* Ba<sub>2</sub>TlInBr<sub>5</sub>Cl (P1): MACE-MPA-0 (machine-learned potential) volume 44 Å³/atom
* HfCo2Ga (Fm-3m), -3% uniaxial strain along [111]: HSE12 (remark: doubtful) lowest optical phonon at the zone centre (negative if imaginary) 160.7 cm⁻¹